* Ge3Si (space group C2), neutral silicon-on-germanium antisite (Si_Ge) (site 5 of 5), 24-atom supercell, Ge-rich conditions: r²SCAN E_f -0.7 eV
* Zn3Cu2Au4 (space group C2/m), (0 1 0) surface plane, 7.6 Å thick film: HISS (remark: doubtful: it includes the strain energy of another functional's geometry) γ_surf 1.2 J m⁻²
* Al2InZn2, slab model of the (100) surface, roughly 10 angstroms thick, using the ordered phase's crystallographic axes, outermost indium atoms replaced by magnesium: HISS calculated band gap 0.0 eV
* ZnHg2SeTe2 (space group Cm): Stillinger-Weber (force field) (remark: without LO-TO splitting) ω_max(Γ) 289 cm^-1